Hf4CN3 (space group R-3m, rhombohedral) by r2SCAN meta-GGA → lowest Γ-point optical vibrational wavenumber 91 cm-1, frequency of the highest optical mode at q = 0 neglecting LO–TO splitting 622 cm-1
BaYCuS3 (space group Cmcm), temperature: 300, mass of: Y, mass: 45.0 by Boltzmann equation in the hybrid HSE06, with Y's mass set to 45 → direction-averaged lattice thermal conductivity κ_lat at room temperature from the HSE06 phonon BTE with one element's atomic mass altered 2.31 W m-1 K-1, κL along the highest-κL direction with one element's mass modified (BTE, HSE06, 300 K) 3.33 W m-1 K-1, lowest directional κL at room temperature from the HSE06 phonon Boltzmann transport equation with one element's mass modified 1.72 W m-1 K-1, phonon thermal conductivity anisotropy (highest/lowest direction) at room temperature from the Boltzmann equation in HSE06, with mass substitution on one element 1.94, isotopically pure κ_lat at room temperature (orientational average, phonon BTE, HSE06, mass substitution on one element) 2.33 W m-1 K-1, mean relative phonon linewidth at room temperature (BTE, HSE06, one element's mass changed) 2.71 %
Ni6TiSi (space group P4/mmm, tetragonal) by Meep, on r²SCAN → extinction ratio of the wire-grid polariser at a wavelength of 193 nm 16.8 dB, wire-grid transmission for the passed polarisation at 193 nm 28 %
Al4CdAs4S (space group Imm2, orthorhombic) by r2SCAN meta-GGA → average volume per atom 23.2 Å3/atom
ZnHgMg2Se4 (space group I-42m, tetragonal) by Boltzmann equation in r²SCAN+rVV10 → off-diagonal share of the lattice thermal conductivity at room temperature from r2SCAN Boltzmann transport 4.13 %, ratio of the largest to the smallest principal lattice thermal conductivity at room temperature in r2SCAN with van der Waals interactions 1.2, lowest directional κL at room temperature (r2SCAN+vdW) 2.08 W m-1 K-1, mean phonon Γ/ω (r2SCAN+vdW, 300 K) 2.1 %, direction-averaged lattice contribution to the thermal conductivity at room temperature from Boltzmann transport theory at the r2SCAN level 2.36 W m-1 K-1
α-Mg2V2O7 (space group P21/c) by HSE06 hybrid DFT → a-axis lattice thermal conductivity at room temperature (BTE, HSE06) 5.48 W m-1 K-1, κ_lat along the b axis at room temperature from the phonon Boltzmann equation in HSE06 6.44 W m-1 K-1, κL,c (300 K, BTE, HSE06) 5.36 W m-1 K-1, κ-weighted median phonon MFP (HSE06, BTE, 300 K) 39.5 nm, HSE06-BTE average κ_lat at room temperature with no isotope scattering 5.85 W m-1 K-1, proportion of heat-carrying phonon scattering due to 4-phonon interactions at room temperature (Peierls-Boltzmann equation, HSE06 hybrid functional) 3.6 %
LaOS (space group Cmce) by r²SCAN+rVV10 → ΔEf -2.94 eV per atom
Ga3CaBa3 (space group P6_3/mmc, hexagonal) by G0W0@r²SCAN → hot-electron lifetime at 2 eV (G0W0) 5.0 fs, λ_IMFP of electrons at an energy of 2 eV (G0W0) 1.0 nm, λ_IMFP of electrons at an energy of 5 eV (G0W0) 0.3 nm, hot-hole lifetime at 2 eV (G0W0) 1.4 fs, hot-hole inelastic mean free path λh at 2 eV from one-shot GW 0.4 nm
phosphorus(III) oxide (space group P2_1/m, monoclinic) by HSE06 hybrid DFT → theoretical Eg (direct) 4.88 eV
ZnBe3Ta2 (space group P6_3/mmc, hexagonal), (21-30) face by r²SCAN+rVV10 → surface energy per unit area 3.00 J/m²
double perovskite strontium nickel molybdate (space group I4/m, tetragonal) by HSE06 hybrid DFT → highest Γ-point phonon frequency without LO–TO splitting (HSE06) 844 cm-1, HSE06 integrated intensity of the strongest infrared band 3261 km/mol per formula unit, total IR intensity per unit volume (HSE06) 95.99 km/mol per Å³, HSE06 intensity of the strongest IR band as a share of the total IR intensity 28 %, wavenumber of the most intense infrared band calculated with HSE06 605 cm-1
CsFeSiO4 (space group Pna21) by r2SCAN meta-GGA → shear elastic modulus 20 GPa, modulus of elasticity in tension 53 GPa
Y4Al2O9 (space group P21/c) by r²SCAN0 → theoretical Eg (direct) 7.22 eV, theoretical fundamental gap including spin–orbit effects 7.17 eV, crystal density 4.57 g/cc, decomposition energy (negative if stable) 22 meV/atom [lab value: density = 4.497 g/cm³ (ceramic, 99.5% dense, spark plasma sintered at 1800 C, Archimedes)]
ScLa3O6 (space group R-3, rhombohedral) by r2SCAN meta-GGA → ΔEf -3.71 eV per atom
Nb2PdTe6 (space group C2/m), (20-1) surface by r²SCAN+rVV10 → surface energy per unit area 0.20 J/m²
Ta5Se2 (space group I4/mmm, tetragonal) by Eliashberg theory (on r²SCAN's linear response, with PBEsol's spin-orbit correction) → coherence length ξ of the defect-free superconductor from r2SCAN, with any correction for spin-orbit interaction 58 nm, λ⟨ω²⟩ (r2SCAN, with any SOC correction) 154 meV², ω_log (r2SCAN, with any SOC correction) 11.9 meV